Calculated properties

## ordered BeSe0.75S0.25 in P-43m
LDA results
ΔE_mix vs. F-43m BeSe and F-43m BeS: 10.20 meV per atom

## ordered BeSe0.25S0.75 in P-43m
HSE06 results
remark: doubtful: it includes the strain energy of another functional's geometry
ΔE_mix vs. F-43m BeSe and F-43m BeS: 12.84 meV per atom